Within r2SCAN, AgCdCuSe$_{4}$Si (space group I$\bar{4}$, No. 82) is found to have an energy above the convex hull of 12 meV per atom, a cohesive energy of the solid of 3.28 eV/atom and a mass density of 5.44 g/cm³.

calcium nickel rhodium germanide (CaNiRhGe$_{2}$) (space group I$\bar{4}$m2, No. 119) was studied in r2SCAN, where its nickel 3d occupation number per atom equals 8.9, its nickel 3d band centre (filled states only, Fermi level at zero) equals -2.21 eV, its rhodium 4d occupation number per atom equals 8.5, its rhodium 4d band centre (filled states only, Fermi level at zero) equals -3.12 eV, its germanium 4s occupation number per atom equals 1.5 and its germanium 4s band centre (filled states only, Fermi level at zero) equals -9.30 eV.

Within r2SCAN+rVV10, tin bismuth antimonide (Sn$_{4}$BiSb$_{2}$) (space group R$\bar{3}$m, No. 166) is found to have a bismuth 6p occupation number per atom of 3.3, a bismuth 6p band centre (filled states only, Fermi level at zero) of -2.75 eV, an antimony 5s occupation number per atom of 1.6, an antimony 5s band centre (filled states only, Fermi level at zero) of -9.27 eV, an antimony 5p occupation number per atom of 3.4 and an antimony 5p band centre (filled states only, Fermi level at zero) of -3.01 eV.

zirconium zinc nitride (Zr$_{3}$ZnN) (space group Cmcm, No. 63) was studied in r2SCAN, where its plasma frequency equals 3.25 eV, its v$_{F}$,rms equals 3.18 ×10⁵ m/s, its bulk resistivity × electron mean free path equals 17.2 ×10⁻¹⁶ Ω m², its minimum plasma energy ħω_p equals 1.84 eV, its maximum Drude plasma frequency equals 4.67 eV and its best-axis ρλ equals 9.47 ×10⁻¹⁶ Ω m².